r2SCAN run on Fe2Co3PtNi2 (space group Pmmm) finished: density of states within about 0.2 eV of the Fermi level = 0.650 states/eV per atom, spin polarisation near the Fermi level = -53.99 %, largest spin moment on one atom = 3.089 μB
MS2 run on hexagonal NbCrAlC (space group P-6m2), +2.4% (11-20) biaxial strain, out-of-plane dimension fixed finished: density of states within about 0.2 eV of the Fermi level = 0.613 states/eV per atom
PBEsol run on cubic Ba6In2NF (space group Fm-3m), ε = -3.6% along [001], all other strain components zero finished: density of states within about 0.2 eV of the Fermi level = 0.864 states/eV per atom, energy relative to the unstrained cell = 7.547 meV/atom, uniaxial stress, positive in tension = -2.148 GPa
PBE run on Ba2TiTaO6 (space group P4/mmm), +1% biaxial strain in the (100) plane finished: density of states within about 0.2 eV of the Fermi level = 0.246 states/eV per atom, energy relative to the unstrained cell = 2.597 meV/atom, mean in-plane stress, positive in tension = 3.138 GPa